DFT results

compound & symmetry & system & theory & remark & result \\
\hline
Cs2Tl3I4Br & #12 & - & DFT (r2SCAN) & - & enthalpy of formation -1.30 eV atom⁻¹ \\
RhPoBr & C2/m & - & rVV10 & - & incompressibility 39 GPa \\
MgCd7Se4Te4 & Cm & middle pair & DFT (LDA) & doubtful: it includes the strain energy of another functional's geometry & defect–defect interaction energy (negative if attractive) 0.091 eV \\
TiSi(010) surface & #63 & 4.7 Å thin film & PBEsol+DMFT & - & long-time d-shell moment in the paramagnet (maximum over sites) 0.179 μB; largest unscreened (instantaneous) d-shell local moment 1.634 μB; QP mass enhancement 1.262 \\
V2WSi2(100) surface & #127 & 16.1 Å thin film & hybrid DFT (HSE06) & doubtful: it includes the strain energy of another functional's geometry & surface energy 2.59 J/m2 \\
W2MoReS8 & Imm2 & Ta substituting for W, 1 in 4 & SG4 & doubtful: the average over energy may be far from the value at the Fermi level itself, and can even change the other way & N(E) within ~0.4 eV of E_F 0.317 states/eV per atom \\
TaWMo5 & I4mm & neutral Mo vacancy (site 5 of 5), 35-atom cell & hybrid DFT (HSE06) & - & N(E) within ~0.4 eV of E_F 0.434 states/eV per atom \\
HfNbSn2S8 & P3m1 & Te substituting for S (site 7 of 8), 1 in 24 & HSE06+D3(BJ) & doubtful: the cells may differ in a second way, such as a distortion that only some of them made, so their differences needn't come from the stated change & N(E) within ~0.4 eV of E_F 0.159 states/eV per atom \\